Calculated properties

crystal & functional & remark & result \\
\hline
cyclo[CH(SiH2)CHCHCHCH] adsorbed on MoSi2(112), tetragonal polymorph, Si-terminated & rev-vdW-DF2 & the surface itself rearranges; some starts fell apart, so it may be short-lived & shortest bond from adsorbate Si to surface Mo 2.63 Å; shortest bond from adsorbate Si to surface Si 2.86 Å; shortest bond from adsorbate C to surface Si 1.93 Å; longest Si-H bond length within the adsorbate 1.52 Å; Si-C bond length within the adsorbate 1.93 Å; longest C-C bond length within the adsorbate 1.56 Å \\
Si(CH3)(OH)(ads) on Mo(110) & rev-vdW-DF2 & - & shortest bond from adsorbate Si to surface Mo 2.45 Å; shortest bond from adsorbate O to surface Mo 2.28 Å; C-H bond length within the adsorbate 1.10 Å; C-Si bond length within the adsorbate 1.88 Å; Si-O bond length within the adsorbate 1.84 Å; O-H bond length within the adsorbate 0.98 Å \\
adsorbed SiF2CH3 on Si-terminated Mo5Si3(110) & rev-vdW-DF2 & - & shortest bond from adsorbate Si to surface Mo 2.51 Å; shortest bond from adsorbate F to surface Mo 2.37 Å; C-H bond length within the adsorbate 1.10 Å; C-Si bond length within the adsorbate 1.87 Å; longest Si-F bond length within the adsorbate 1.70 Å \\